First-principles data

* Fe2AlIrO6 [Pnnm]: r²SCAN, by a search for non-collinear orders total magnetization from a noncollinear calculation 0.00 μB per formula unit
* NiCm2HfAs2F4 [P3m1]: HSE (remark: the magnetic order is undecided) site magnetic moment (max.) 6.48 μ_B, saturation magnetization 0.00 T, magnetic energy difference ΔE = E_other − EFM (lowest-energy other order) 0.0 meV per magnetic atom
* V2BeP [P21/m]: r²SCAN E_f -0.7 eV per atom
* Li5InTe4 [P-42m]: r²SCAN+rVV10 E_f -0.9 eV per atom
* ScTiPt2 [C2]: r²SCAN average volume per atom 17 Å^3/atom
* NaAgXeO2 [P-1]: r²SCAN mass density 4.11 g/cm^3, energy above the convex hull of competing phases 58 meV atom⁻¹, cohesion energy 2.53 eV per atom
* Sr2Ge2Si [Immm]: r²SCAN average volume per atom 28 Å^3/atom
* LaSc2NbS6 [P21/c]: r²SCAN+rVV10 calculated Eg^dir 0.56 eV